First-principles data

We ran r2SCAN+D4 on a neutral missing zinc atom (v_Zn) (site 1 of 4) in Zn6S5Te (No. 146) (cell size N_atoms = 24) (remark: doubtful: the moment doesn't fit the electron count, so bands are partly filled on this k-mesh) and found that its net spin magnetic moment per cell is 1.75 μ_B and its largest on-site spin moment is 0.372 μ_B.
When a neutral missing titanium atom (v_Ti) in TiMnIrGe (No. 216) (cell size N_atoms = 32) is calculated with PBEsol (remark: doubtful: the moment doesn't fit the electron count, so bands are partly filled on this k-mesh), the net spin magnetic moment per cell is 3.778 μ_B and the largest on-site spin moment is 1.208 μ_B.
When Cl substituting for O (site 1 of 3) in YGaO3 (C2/c) (1 in 24) is calculated with TM, the net spin magnetic moment per cell is 1 μ_B and the largest on-site spin moment is 0.181 μ_B.
We ran r²SCAN on a neutral missing iodine atom (v_I) in Ba2H3I (No. 164) (cell size N_atoms = 24) and found that its net spin magnetic moment per cell is 1 μ_B and its largest on-site spin moment is 0.012 μ_B.
When lutetium incorporated on the gadolinium sublattice (Lu_Gd) in GdVO4 (gadolinium vanadate) (No. 141) (substituted fraction x = 1/6) is calculated with N12, the net spin magnetic moment per cell is 35 μ_B and the largest on-site spin moment is 6.752 μ_B.
We ran r2SCAN+D3(BJ) on neutral gold on the rhodium site (Au_Rh) in AuRhO2 (No. 194) (cell size N_atoms = 32) (remark: doubtful: the moment doesn't fit the electron count, so bands are partly filled on this k-mesh) and found that its net spin magnetic moment per cell is 1.75 μ_B and its largest on-site spin moment is 0.736 μ_B.
We ran LDA on phosphorus incorporated on the selenium sublattice (P_Se) (site 3 of 4) in In8Te3Se4S (No. 156) (substituted fraction x = 1/12) (remark: doubtful: the moment doesn't fit the electron count, so bands are partly filled on this k-mesh) and found that its net spin magnetic moment per cell is 0.546 μ_B and its largest on-site spin moment is 0.136 μ_B.
We ran r²SCAN on hydrogen incorporated on the oxygen sublattice (H_O) (6-fold site) in tetragonal strontium hafnate (substituted fraction x = 1/18) (remark: doubtful: the moment doesn't fit the electron count, so bands are partly filled on this k-mesh) and found that its net spin magnetic moment per cell is 0.776 μ_B and its largest on-site spin moment is 0.062 μ_B.
When a neutral missing phosphorus atom (v_P) (site 6 of 8) in In2Ga5AlP8 (No. 156) (cell size N_atoms = 48) is calculated with PBEsol (remark: doubtful), the net spin magnetic moment per cell is 0.429 μ_B and the largest on-site spin moment is 0.031 μ_B.
We ran r2SCAN+D3(BJ) on hydrogen incorporated on the oxygen sublattice (H_O) (4-fold site) in ferroelectric orthorhombic hafnium oxide (substituted fraction x = 1/16) and found that its net spin magnetic moment per cell is 1 μ_B and its largest on-site spin moment is 0.090 μ_B.
When a neutral missing hafnium atom (v_Hf) in Ba2HfTe4 (No. 11) (cell size N_atoms = 28) is calculated with PBEsol+SOC (remark: doubtful: the moment doesn't fit the electron count, so bands are partly filled on this k-mesh), the net spin magnetic moment per cell is 0.528 μ_B, the largest on-site spin moment is 0.125 μ_B and the largest orbital moment magnitude on any atom is 0.065 μ_B.
We ran PBEsol on indium incorporated on the tin sublattice (In_Sn) in SnGe2N4 (No. 122) (substituted fraction x = 1/4) and found that its net spin magnetic moment per cell is 1 μ_B and its largest on-site spin moment is 0.076 μ_B.
When a neutral missing oxygen atom (Va_O) (site 3 of 3) in ScVP2O8 (No. 12) (cell size N_atoms = 36) is calculated with PBEsol, the net spin magnetic moment per cell is 6 μ_B and the largest on-site spin moment is 1.581 μ_B.
We ran r2SCAN+D4 on gallium incorporated on the mercury sublattice (Ga_Hg) in Cd5HgSeTe5 (No. 156) (substituted fraction x = 1/4) (remark: doubtful: the moment doesn't fit the electron count, so bands are partly filled on this k-mesh) and found that its net spin magnetic moment per cell is 0.551 μ_B and its largest on-site spin moment is 0.104 μ_B.
We ran r2SCAN+D4 on a neutral missing aluminum atom (v_Al) (site 3 of 3) in GaAlO3 (No. 8) (cell size N_atoms = 30) and found that its net spin magnetic moment per cell is 3 μ_B and its largest on-site spin moment is 0.610 μ_B.
We ran r2SCAN+SOC on tellurium incorporated on the chlorine sublattice (Te_Cl) (site 2 of 2) in Cs2ZrI3Cl3 (No. 42) (16.7% Te doping) and found that its net spin magnetic moment per cell is 0.964 μ_B, its largest on-site spin moment is 0.421 μ_B and its largest orbital moment magnitude on any atom is 0.104 μ_B.
When I substituting for S in Ag4TeO4S (P213) (1 in 4) is calculated with PBEsol (remark: doubtful), the net spin magnetic moment per cell is 0.400 μ_B and the largest on-site spin moment is 0.055 μ_B.
When mercury incorporated on the copper sublattice (Hg_Cu) (site 2 of 3) in Cu2GaAlO4 (No. 44) (substituted fraction x = 1/8) is calculated with BLYP, the net spin magnetic moment per cell is 0.968 μ_B and the largest on-site spin moment is 0.264 μ_B.
We ran r²SCAN on Ru substituting for Ga in alpha-AgGaO2 (R-3m) (1 in 7) and found that its net spin magnetic moment per cell is 1 μ_B.
When rhodium incorporated on the cadmium sublattice (Rh_Cd) in stannite copper cadmium germanium selenide (substituted fraction x = 1/5) is calculated with r²SCAN (remark: doubtful: the moment doesn't fit the electron count, so bands are partly filled on this k-mesh), the net spin magnetic moment per cell is 0.852 μ_B and the largest on-site spin moment is 0.387 μ_B.
When a neutral missing bromine atom (v_Br) in MoOBr4 (No. 79) (cell size N_atoms = 30) is calculated with r2SCAN+rVV10, the net spin magnetic moment per cell is 1 μ_B and the largest on-site spin moment is 0.252 μ_B.
We ran PBEsol on titanium incorporated on the lutetium sublattice (Ti_Lu) in pyrochlore lutetium stannate (substituted fraction x = 1/8) (remark: doubtful: the moment doesn't fit the electron count, so bands are partly filled on this k-mesh) and found that its net spin magnetic moment per cell is 0.889 μ_B and its largest on-site spin moment is 0.639 μ_B.
We ran r2SCAN+rVV10 on La substituting for Ba in BaV3O8 (P21/m) (1 in 4) and found that its net spin magnetic moment per cell is 5 μ_B and its largest on-site spin moment is 0.869 μ_B.
We ran r2SCAN+D3(BJ)-ATM on phosphorus incorporated on the selenium sublattice (P_Se) in Hf2SnS4Se2 (No. 164) (substituted fraction x = 1/8) (remark: doubtful: the moment doesn't fit the electron count, so bands are partly filled on this k-mesh) and found that its net spin magnetic moment per cell is 0.778 μ_B and its largest on-site spin moment is 0.212 μ_B.